* clean monoclinic ZrO2(-111) surface, surface O atom (bonded to 2 Zr, and to Zr of the adsorbate; 0.1 Å above the adsorbate-free surface's top heavy atom) beside intact adsorbed Zr(NEtMe)4, areal coverage of 0.75 per square nanometer: r²SCAN+rVV10 d_min(O–Zr) 2.08 angstrom, largest bonded O–Zr distance 2.18 angstrom, d(O–Zr_ads) 2.16 angstrom